First-principles data

compound, space group, system, theory, volume [Å³/atom]
TiTaGe2, Pmm2, +2% biaxial strain in the (100) plane, MACE-MPA-0 (machine-learned potential), 16.6